lithium barium sulfide (Li₂BaS₂) [P3̄m1, no. 164] was studied in r²SCAN+rVV10, where its V/N equals 22.5 Å³ per atom.
Within r²SCAN+rVV10, F1 Li1 Mo2 S4 [P3̄m1, no. 164] is found to have a mass density of 4.47 g/cc, a formation energy ΔE_cp relative to the most competing phases of 29 meV/atom and an E_coh per atom of 4.87 eV per atom.
Within r²SCAN+rVV10, rubidium scandium tin selenide (Rb₃Sc₃Sn₂Se₁₀) [C2/m, no. 12] is found to have a mass density of 4.37 g/cc, a formation energy ΔE_cp relative to the most competing phases of 30 meV/atom and an E_coh per atom of 4.11 eV per atom.
Within DFT (PBE), LuNi4Cd [F-43m] is found to have a magnetization M of 0.00 μB/atom.
Within r2SCAN meta-GGA, zirconium ruthenium platinum antimonide (Zr₂RuPtSb₂) [I4̄2d, no. 122] is found to have a mass density of 9.41 g/cc, a formation energy ΔE_cp relative to the most competing phases of -155 meV/atom and an E_coh per atom of 5.77 eV per atom.
intermetallic LaMgCu [P6̄2m, no. 189] was studied in DFT (PBE), where its V/N equals 24.0 Å³ per atom.
Ba1 Cl4 La3 O4 [P4mm, no. 99] was studied in DFT (PBE), where its magnetization M equals 0.08 μB/atom.
Cl4 Cr1 I2 W1 [P1̄, no. 2] was studied in r²SCAN+U, where its largest atomic magnetic moment equals 2.77 Bohr magnetons, its magnetization equals 0.00 T and its ferromagnetic stabilization energy relative to the lowest competing magnetic order equals -70 meV per magnetic atom.